Calculated properties

Crystal & Space group & Functional & Energy of formation [eV per atom] \\
\hline
Al$_{5}$NbW$_{2}$ & I4/mmm, #139 & TM & -0.13 \\
Al$_{2}$CuRu & P4/mmm, #123 & BEEF-vdW & -0.52 \\